DFT results

Q: What does rev-vdW-DF2 give for AlCl3 adsorbed on Al-terminated RuAl(100) precovered with 2.5 acac per nm² (1.61 nm² cell, acac: acetylacetonate)?
A: The shortest Al_ads–Al_surf distance is 3.07 Å, the shortest interfacial Cl–Al bond, adsorbate Cl to surface Al is 2.38 Å and the maximum Al-Cl bond length within the adsorbate is 2.42 Å.

Q: What does r2SCAN molecular dynamics give for one impact of a neutral 5 eV F atom on Si(100)-(2×1), with one F on each dimer atom (incident along the normal, on a line that passes 1.31 Å from Si 2.5 Å below the top and 0.63 Å from Si 3.9 Å below the top, slab at 0 K, depths below the host's highest atom, negative above it) (remark: one trajectory, not a mean)?
A: The instantaneous projectile kinetic energy (t = 50.8 fs) is 7.01 eV, the instantaneous projectile kinetic energy (t = 58.3 fs) is 6.57 eV, the instantaneous projectile kinetic energy (t = 68.8 fs) is 4.69 eV, the instantaneous projectile kinetic energy (t = 87.8 fs) is 1.56 eV, the instantaneous projectile kinetic energy (t = 175.2 fs) is 0.69 eV and the instantaneous projectile kinetic energy (t = 259.2 fs) is 0.23 eV.

Q: What does TASK on r2SCAN+rVV10 geometries give for a short-circuited CoSi2(001)/ZrO2(001)/CoSi2(001) capacitor with a ferroelectric Pca2_1 film and Si-terminated electrodes (8 cation planes thick, fluorite-type CoSi2 strained to fit the film, abrupt single-domain model, polarization counted from cubic fluorite) (remark: not checked against measurements)?
A: The through-thickness electric field in the film (positive along P, negative against it) is 0.6 MV/cm.

Task: estimate the r2SCAN+rVV10 result for the reaction YCl3(py)* + 3 H* (on O) → Y vacancy holding 3 H + YCl3(py)(g) (py = pyridine) at a top Y atom (originally bonded to 5 O) on bare bixbyite-type Y2O3(111) (1.94 nm² cell) (remark: not checked against measurements; a state may be metastable).
Answer: energy cost of releasing the etch product from the surface into the gas phase 6.59 eV